## In₂Si₂O₇ (110) on top of SrTiO₃ (100)
r2SCAN+rVV10 results
work of separation W_sep: 1.26 J/m^2
shortest film–substrate distance: 2.04 Å
interface dipole: 0.342 eV

## hexagonal MoTe₂ (0001) on top of MgSe₂ (110)
r2SCAN+rVV10 results
work of separation W_sep: 0.323 J/m^2
shortest film–substrate distance: 2.89 Å
interface dipole: -0.355 eV

## Mg (101̄1) on top of SrMg (110)
r2SCAN+rVV10 results
work of separation W_sep: 1.23 J/m^2
shortest film–substrate distance: 2.94 Å
V_CPD: 0.915 eV

## HfN (100) on top of SrSe (100), coincidence cell 2
r2SCAN+rVV10 results
remark: this method failed a lab check: work of separation
work of separation W_sep: 0.669 J/m^2

## NbB₂ (0001) on top of SnF₃ (111), coincidence cell 2
r2SCAN+rVV10 results
remark: this method failed a lab check: work of separation
work of separation W_sep: 1.67 J/m^2

## Zn₂SnO₄ (010) [spinel (110)] on top of CsBr (110)
r2SCAN+rVV10 results
work of separation W_sep: 0.784 J/m^2
shortest film–substrate distance: 2.82 Å
interface dipole: 1.81 eV

## MgF₂ (110) on top of Sc₂Si₂O₇ (010)
r2SCAN+rVV10 results
work of separation W_sep: 0.964 J/m^2
shortest film–substrate distance: 2.01 Å
interface dipole: 1.28 eV

## TbZn (110) on top of Cs₂PtC₂ (101̄0), coincidence cell 2
r2SCAN+rVV10 results
remark: this method failed a lab check: work of separation
work of separation W_sep: 0.322 J/m^2

## Au (110) on top of MnTe (0001)
r2SCAN+rVV10 results
remark: this method failed a lab check: work of separation
work of separation W_sep: 1.40 J/m^2

## tetragonal MoO₂ (101) on top of Nb₅Si₃ (101)
r2SCAN+rVV10 results
work of separation W_sep: 3.58 J/m^2
shortest film–substrate distance: 2.07 Å

## SiO₂ (101) [P4₁2₁2] on top of B (101̄1)
r2SCAN+rVV10 results
work of separation W_sep: 3.46 J/m^2
shortest film–substrate distance: 1.40 Å
interface dipole: 0.457 eV

## KLuS₂ (0001) on top of Ta₃N₅ (001)
r2SCAN+rVV10 results
work of separation W_sep: 0.726 J/m^2
shortest film–substrate distance: 2.62 Å
interface dipole: -3.23 eV

## AlB2-type YSi₂ (101̄0) on top of Ba₂MgWO₆ (100)
r2SCAN+rVV10 results
remark: this method failed a lab check: work of separation
work of separation W_sep: 1.42 J/m^2

## Ta₂C (101̄0) on top of CsHgF₃ (100)
r2SCAN+rVV10 results
remark: this method failed a lab check: work of separation
work of separation W_sep: 4.95 J/m^2

## Co₂Si (100) on top of IrSi (011)
r2SCAN+rVV10 results
work of separation W_sep: 4.01 J/m^2
shortest film–substrate distance: 2.20 Å
V_CPD: -0.847 eV

## SrS (100) on top of NaBr (100)
r2SCAN+rVV10 results
work of separation W_sep: 0.702 J/m^2
shortest film–substrate distance: 2.89 Å
interface dipole: -0.356 eV

## fcc Co (111) on top of KSnAs (101̄0)
r2SCAN+rVV10 results
remark: this method failed a lab check: work of separation
work of separation W_sep: 1.63 J/m^2

## Ca₄Sb₂O (001) on top of RbBr (100), coincidence cell 2
r2SCAN+rVV10 results
work of separation W_sep: 0.247 J/m^2
shortest film–substrate distance: 3.29 Å
interface dipole: 0.871 eV

## LaCuOSe (101) on top of CdP₂ (100)
r2SCAN+rVV10 results
work of separation W_sep: 0.707 J/m^2
shortest film–substrate distance: 2.23 Å
interface dipole: -1.31 eV

## cubic CdSe (110) on top of CaO (100)
r2SCAN+rVV10 results
work of separation W_sep: 0.418 J/m^2
shortest film–substrate distance: 2.28 Å
interface dipole: 1.57 eV

## P63/mmc BaAgP(10-10) on Pm-3m BaSnO3(100)
r2SCAN+rVV10 results
work of separation W_sep: 1.27 J/m^2
shortest film–substrate distance: 2.55 Å
interface dipole: -0.0222 eV

## Li (110) on top of Nb₂B₃ (010), coincidence cell 3
r2SCAN+rVV10 results
work of separation W_sep: 2.04 J/m^2
shortest film–substrate distance: 2.37 Å
V_CPD: -0.890 eV

## NiTiO₃ (0001) on top of SrMg₂As₂ (0001)
r2SCAN+rVV10 results
work of separation W_sep: 1.60 J/m^2
shortest film–substrate distance: 1.99 Å
interface dipole: -0.311 eV

## P-3m1 ZrTe2(0001) on Fm-3m LiBr(100)
r2SCAN+rVV10 results
remark: this method failed a lab check: work of separation
work of separation W_sep: 0.209 J/m^2

## hexagonal La (0001) on top of BAs (111)A, coincidence cell 3
r2SCAN+rVV10 results
remark: this method failed a lab check: work of separation
work of separation W_sep: 3.44 J/m^2

## LiCl (100) on top of CaZnF₄ (001)
r2SCAN+rVV10 results
work of separation W_sep: 0.907 J/m^2
shortest film–substrate distance: 1.84 Å
interface dipole: -0.404 eV

## δ-NbN (100) on top of SrTl (100)
r2SCAN+rVV10 results
work of separation W_sep: 1.25 J/m^2
shortest film–substrate distance: 2.63 Å
V_CPD: -0.956 eV

## RbHoO₂ (101̄4) on top of BaSi₂O₅ (100)
r2SCAN+rVV10 results
work of separation W_sep: 0.712 J/m^2
shortest film–substrate distance: 2.48 Å
interface dipole: 0.627 eV

## GaP (100) on top of ZnAl₂Se₄ (100)
r2SCAN+rVV10 results
work of separation W_sep: 2.27 J/m^2
shortest film–substrate distance: 2.29 Å
interface dipole: 0.0152 eV

## NdS (100) on top of NaYS₂ (101̄4)
r2SCAN+rVV10 results
remark: this method failed a lab check: work of separation
work of separation W_sep: 1.35 J/m^2

## V₂O₅ (001) on top of PbF₂ (111)
r2SCAN+rVV10 results
work of separation W_sep: 0.241 J/m^2
shortest film–substrate distance: 3.00 Å
interface dipole: 0.426 eV

## P63mc CdBr2(0001) on I-42d CuInSe2(101)
r2SCAN+rVV10 results
work of separation W_sep: 0.167 J/m^2
shortest film–substrate distance: 3.47 Å
interface dipole: -0.0278 eV